{"compound": "Sn₆Ge₅Si", "space_group": "P3m1, No. 156", "system": "neutral V_{Ge} (site 1 of 5), calculated in a cell of 36 atoms", "method": "PBEsol", "density of states within about 0.4 eV of the Fermi level [states/eV per atom]": 0.236}
{"compound": "Zr₂PdSb₃", "space_group": "P4̄m2, No. 115", "method": "rev-vdW-DF2", "density of states within about 0.4 eV of the Fermi level [states/eV per atom]": 0.550}
{"compound": "HfTi₂N", "space_group": "Cmmm, No. 65", "method": "r2SCAN", "density of states within about 0.4 eV of the Fermi level [states/eV per atom]": 0.497}
{"compound": "TaRuGe", "space_group": "P-6m2", "system": "neutral Ta vacancy, 36-atom cell", "method": "r2SCAN", "density of states within about 0.4 eV of the Fermi level [states/eV per atom]": 0.560}
{"compound": "Ni₃Si", "space_group": "P6₃/mmc, No. 194", "system": "Pt_{Ni}, 1 out of 18", "method": "SOGGA11", "density of states within about 0.4 eV of the Fermi level [states/eV per atom]": 0.820}
{"compound": "LaPt₄Zn", "space_group": "F4̄3m, No. 216", "system": "neutral Nᵢ, calculated in a cell of 24 atoms", "method": "PBEsol", "density of states within about 0.4 eV of the Fermi level [states/eV per atom]": 0.426}
{"compound": "WPt₃", "space_group": "I4/mmm, No. 139", "method": "r2SCAN", "density of states within about 0.4 eV of the Fermi level [states/eV per atom]": 0.625}
{"compound": "B2 PdCu", "space_group": "Pm-3m", "system": "As substituting for Pd, 1 in 16", "method": "optB88-vdW", "remark": "doubtful", "density of states within about 0.4 eV of the Fermi level [states/eV per atom]": 0.661}
{"compound": "HfTaS₂Te₂", "space_group": "P3m1, No. 156", "system": "Sb_{S} (next to 3 Ta), 1 out of 8", "method": "LDA", "density of states within about 0.4 eV of the Fermi level [states/eV per atom]": 0.415}
{"compound": "Nb2Mn3Pd", "space_group": "P63/mmc", "system": "Li substituting for Pd, 1 in 6", "method": "r2SCAN", "remark": "doubtful: the average over energy may be far from the value at the Fermi level itself, and can even change the other way", "density of states within about 0.4 eV of the Fermi level [states/eV per atom]": 0.869}
{"compound": "Ru₂RhPt", "space_group": "P4mm, No. 99", "method": "PBEsol", "density of states within about 0.4 eV of the Fermi level [states/eV per atom]": 1.051}
{"compound": "L12 NbRh₃", "system": "Ta_{Rh}, doped with 16.7% tantalum", "method": "HISS", "density of states within about 0.4 eV of the Fermi level [states/eV per atom]": 0.454}
{"compound": "Ta₄V₅WC₅", "space_group": "P3m1, No. 156", "method": "WC", "density of states within about 0.4 eV of the Fermi level [states/eV per atom]": 0.463}
{"compound": "Ba2TiNbO6", "space_group": "Fm-3m", "system": "neutral Nb vacancy, 40-atom cell", "method": "HSE06", "density of states within about 0.4 eV of the Fermi level [states/eV per atom]": 0.158}
{"compound": "Mg2ZrPt3", "space_group": "P4/mmm", "system": "Hf substituting for Zr, 1 in 4", "method": "HSEsol", "density of states within about 0.4 eV of the Fermi level [states/eV per atom]": 0.389}
{"compound": "Ba₄SrGaAl₅", "space_group": "P6̄m2, No. 187", "system": "Zn_{Ga}, 1 out of 4", "method": "PBEsol", "density of states within about 0.4 eV of the Fermi level [states/eV per atom]": 0.671}